First-principles data

AlSeBr₇ in No. 7 by r2SCAN+rVV10 shifted to the HSE06 gap => optical absorption edge at 1 μm⁻¹ (direct transitions only) 3.17 eV, calculated energy difference ΔE (absorption onset minus band gap) 0.03 eV, optical absorption edge at 10 μm⁻¹ (direct transitions only) 3.22 eV, direct contribution to the absorption coefficient at 589 nm 0.00 per μm, ideal solar cell efficiency η (thickness L = 0.5 μm, direct absorption) 3.0 %
Ag2Mn(BO3)2 in R-3 by r2SCAN+U shifted to the HSE06 gap => long-wavelength limit of the optical refractive index n_∞ 2.27, optical dielectric constant 5.15, index of refraction at 589 nm 2.49, optical birefringence (λ → ∞) 0.150, refractive-index anisotropy at 589 nm 0.184, optical absorption edge at 1 μm⁻¹ (direct transitions only) 2.70 eV